Computed values

scandium trialuminide in Pm-3m, random distribution of Mo on the Sc sublattice, 12% of Sc sites, equivalent to 2.9 per 100 total lattice sites, no thermal vibrations, isotropic average | r2SCAN + Kubo-Greenwood on PBEsol geometries | residual resistivity ρ_0: 39.9 uOhm cm | specific residual resistivity of the defects ρ_0/c: 14 μΩ cm per % of sites
nickel monoaluminide in Pm-3m, random distribution of Ta on the Al sublattice, defect concentration 2.8 per 100 sites overall, 6% on the Al sublattice, FM starting configuration, frozen lattice, orientationally averaged, 1/ρ = 1/ρ_↑ + 1/ρ_↓ | PBEsol + Kubo-Greenwood | residual resistivity ρ_0: 30.7 uOhm cm | specific residual resistivity of the defects ρ_0/c: 11 μΩ cm per % of sites
aluminum in Fm-3m, random distribution of Ta on the Al sublattice, c = 2.9/100 per lattice site, no phonons, direction-averaged | LDA + Kubo-Greenwood on PBEsol geometries | residual resistivity ρ_0: 16.9 uOhm cm | specific residual resistivity of the defects ρ_0/c: 5.9 μΩ cm per % of sites
RuAl in Pm-3m, randomly placed interstitial B atoms, 2.8 per 100 lattice sites, atoms at rest, averaged over directions | r2SCAN + Kubo-Greenwood on PBEsol geometries (remark: not checked against measurements) | residual resistivity ρ_0: 8.5 uOhm cm | specific residual resistivity of the defects ρ_0/c: 3.0 μΩ cm per % of sites